Simulation summary

revPBE run on CuAgCl2 in P-4m2 finished: Γ-point frequency of the computational cell's topmost phonon branch = 208.8 1/cm